Computed values

Formula, Symmetry, System, Theory, Remark, Result
C2F6O3, P-1, at 6 GPa, PET-OMat-S+D3(BJ) (machine-learned potential), without LO-TO splitting, highest-frequency Γ mode without LO–TO splitting 1257 1/cm
Rb2LiIrI2Br4, C2/m, -, DFT (PBEsol), -, highest Gamma-point phonon wavenumber of the calculated cell 277.1 1/cm; Rb2LiIrBr6–Rb2LiIrI6 mixing energy (P-3m1 endmembers as reference) 0.020 meV atom⁻¹